DFT results

α-cristobalite SiO2(101) with 4.9 Si-H per nm², reaction Si-H* + HfCl4 → Si-Cl* + HfHCl3, 1.63 nm² cell, gas at 10 Pa | transition-state theory on rev-vdW-DF2//r2SCAN+rVV10 (remark: this method missed its lab check on sticking probabilities) | log₁₀ of the net reaction rate per surface site (s⁻¹) at 150 °C, side reactions ignored: -10.8 | log₁₀ of the net reaction rate per surface site (s⁻¹) at 250 °C, side reactions ignored: -8.9 | log₁₀ of the net reaction rate per surface site (s⁻¹) at 350 °C, side reactions ignored: -7.5 | log₁₀ of the net reaction rate per surface site (s⁻¹) at 450 °C, side reactions ignored: -6.5
bare TiN(100), reaction Ru(tmm)(CO)3 → Ru(tmm)(CO)2* + CO* (Ru(tmm)(CO)3 = tricarbonyl(trimethylenemethane)ruthenium) at a full inhibitor layer of HCOOH (bound by HCOOH → CHO2* + ½ H2; 5.6 per nm²), 1.78 nm² cell, gas at 10 Pa | transition-state theory on optB88-vdW//r2SCAN+rVV10 (remark: not checked against measurements; a product has no bond to the surface, and might desorb; no saddle was found; the product can fall back, so it assumes a further step that takes 1 s; the products lie above the transition state; with estimated vibrations) | log₁₀ of the net reaction rate per surface site (s⁻¹) at 150 °C, side reactions ignored: -26.4 | log₁₀ of the net reaction rate per surface site (s⁻¹) at 250 °C, side reactions ignored: -23.9 | log₁₀ of the net reaction rate per surface site (s⁻¹) at 350 °C, side reactions ignored: -22.2